Compound; Space group; Functional; Result
monoclinic N5 Sr2 W2; #12; r²SCAN; elastic constant C46 13.8 GPa
PdCu3Al2; Fddd; r²SCAN; "Pd 4d projected DOS at the Fermi level (states/eV per Pd atom) 0.19; Cu 3d projected DOS at the Fermi level (states/eV per Cu atom) 0.084; Al 3p projected DOS at the Fermi level (states/eV per Al atom) 0.33"
ZrGeMoO6; P42nm; r²SCAN+U; "zz component of the Zr electric-field-gradient tensor in its principal axis system 6.84 ×10²¹ V/m²; quadrupole asymmetry parameter for zirconium 0.20; Zr NQCC (absolute value) 29.1 MHz; highest ν_NQR(Zr) 8.67 MHz; zz component of the Ge electric-field-gradient tensor in its principal axis system 1.75 ×10²¹ V/m²; quadrupole asymmetry parameter for germanium 0.23"
darapskite (Na3(NO3)(SO4)·H2O); -; r²SCAN+rVV10; "average Bader volume of Na 8.3 Å³; average Bader volume of N 6.2 Å³; average Bader volume of H 1.9 Å³; average Bader volume of S 3.5 Å³; average Bader volume of O 17.3 Å³"